Calculated properties

gaseous WH2Cp2 was studied in PBE0-D3(BJ), where its minimum W–C distance between the central atom and the ligands equals 2.216 angstrom, its longest W-C bond length from the central atom to a ligand equals 2.33 angstrom, its W-H bond length (central atom to ligand) equals 1.692 angstrom, its intrinsic atomic orbital (IAO) charge on the central W equals 0.70 e and its Bader charge of the central W atom equals 1.53 e.
gaseous W(CO)5(N2)⁺ (doublet, cation of: pentacarbonyl(dinitrogen)tungsten) was studied in ωB97X-D3(BJ), where its shortest centre–ligand W–C bond distance equals 2.071 angstrom, its longest center-to-ligand W–C distance equals 2.105 angstrom, its tungsten–nitrogen distance (centre to ligand) equals 2.201 angstrom, its smallest angle between two W–C bonds at the same W atom equals 84 deg, its largest C–W–C bond angle equals 180 deg and its smallest C–W–N valence angle equals 90 deg.